Computed values

compound  space group  functional  result
tetragonal Ni$_5$Co  P4/mmm, #123  MACE-MPA-0 (machine-learned potential)  energy of formation 0.00 eV/atom
tetragonal Cd$_2$KCsAs$_2$  P4mm, #99  DFT-PBEsol  volume 29.3 Å³/atom